Within r2SCAN+U, FeIn2MnO6 in #160 is found to have a formation energy of -1.9 eV per atom.

B2GeSe5 in #88 was studied in r2SCAN+rVV10, where its theoretical smallest direct gap equals 2.10 eV.

Sn2TiW in #11 was studied in r2SCAN, where its theoretical band gap equals 0.0 eV.

Ba2MgO3 in #15 was studied in diffusion Monte Carlo on cohesion (with LDA's fixed nodes), where its E_coh (DMC) equals 5.12 eV per atom.

Within r2SCAN, BaCa2F4HMnP in #160 is found to have a G of 30 GPa and a modulus of elasticity in tension of 78 GPa.

Within r2SCAN+rVV10, IrNiTaTe2(001) surface in #62 (no spin) is found to have a work function φ of 4.4 eV.

CO2Ti4 in #12 was studied in r2SCAN+rVV10, where its density equals 5.13 g/cm³, its energy above the convex hull of competing phases equals 91 meV per atom, its cohesive energy of the solid equals 6.66 eV per atom and its density of states at the Fermi level equals 0.61 per eV per atom.

MoSe4 in #1 was studied in r2SCAN+rVV10, where its formation energy equals -0.4 eV per atom.

The (213) surface of Li3PO4 in I-42m was studied in r2SCAN (remark: may be polar), where its surface energy equals 1.1 J/m^2.

B8CrMoTi2 in #160 was studied in r2SCAN, where its formation energy equals -0.7 eV per atom.

CaLaO2 in P-3m1 was studied in r2SCAN, where its cell volume per atom equals 19 A^3/atom.

Within r2SCAN+DMFT at 600 K with a fixed double counting, paramagnetic, B2CoTa in #62 (double counting: fixed, bands: r2scan, kelvin: 600) is found to have an energy gap from paramagnetic DMFT of 0.0 eV, a DMFT quasiparticle mass enhancement m*/mb of 1.20, a DMFT Sommerfeld coefficient Cel/T per formula unit of 3.1 mJ/(mol K²), a largest long-time local moment (z component, paramagnetic DMFT) of 0.11 μB and a largest unscreened (instantaneous) local moment along one axis within DMFT of 1.39 μB.